## the reaction Mo(N(CH3)2)4* → Mo(CH3NCH2)(N(CH3)2)3* + H* on Mo(321) precovered with 10.8 O per nm², 1.67 nm² cell
rev-vdW-DF2 results
remark: the layer rearranges into a higher form than its reference, and a lower one may exist
C-H distance in the transition state (breaking bond): 1.49 Å
magnitude of the transition state's imaginary frequency (rigid slab): 947 cm-1
net Bader charge on the adsorbate in the transition state: -0.11 e
zero-point correction to the forward barrier: -0.17 eV

## dissociation of adsorbed CH3OH into adsorbed CH2OH and H on Cl-precovered Ru(0001) (5.9 Cl atoms per nm²), lateral cell area: 1.02 nm²
rev-vdW-DF2 results
C-H distance in the transition state (breaking bond): 1.56 Å
magnitude of the transition state's imaginary frequency (rigid slab): 949 cm-1
net Bader charge on the adsorbate in the transition state: -0.07 e
zero-point correction to the forward barrier: -0.18 eV

## reaction Sc(acac)3* → Sc(CH3C(O)CHC(CH2)O)(acac)2* + H* on Al/Sc-terminated Al3Sc(111) precovered with 15.3 Al per nm², 2.03 nm² cell, acac: acetylacetonate
rev-vdW-DF2 results
remark: the surface itself rearranges; the layer rearranges into a higher form than its reference, and a lower one may exist
C-H distance in the transition state (breaking bond): 1.52 Å
magnitude of the transition state's imaginary frequency (rigid slab): 1140 cm-1
zero-point correction to the forward barrier: -0.20 eV

## the reaction Rh(MeCp)(chd)* → Rh(cyclo[C(CH2)CHCHCHCH])(chd)* + H* on Rh(100), chd: 1,3-cyclohexadiene
rev-vdW-DF2 results
C-H distance in the transition state (breaking bond): 1.41 Å
magnitude of the transition state's imaginary frequency (rigid slab): 658 cm-1
net Bader charge on the adsorbate in the transition state: 0.12 e
zero-point correction to the forward barrier: -0.13 eV

## CCCH2CH2C(O)O* + O* → CCCH2CHC(O)O* + OH* on Ir(100)
rev-vdW-DF2 results
remark: the barrier may be too low, as DFT didn't follow the whole path
C-H distance in the transition state (breaking bond): 1.55 Å
H-O distance in the transition state (forming bond): 1.09 Å
magnitude of the transition state's imaginary frequency (rigid slab): 487 cm-1
net Bader charge on the adsorbate in the transition state: -1.70 e
zero-point correction to the forward barrier: -0.16 eV

## surface reaction CH3CH(CH2)CH3(a) → CH3C(CH2)CH3(a) + H(a) on the Al termination of θ-CuAl2(001) in the presence of preadsorbed N (8.2 atoms per nm²), lateral cell area: 1.46 nm²
rev-vdW-DF2 results
remark: the layer has a lower arrangement that the search missed; the surface itself rearranges; the layer rearranges into a higher form than its reference, and a lower one may exist; the search may have missed a lower arrangement of the layer; may include a further rebuilding of the surface
C-H distance in the transition state (breaking bond): 1.83 Å
magnitude of the transition state's imaginary frequency (rigid slab): 409 cm-1
net Bader charge on the adsorbate in the transition state: -0.88 e
zero-point correction to the forward barrier: -0.16 eV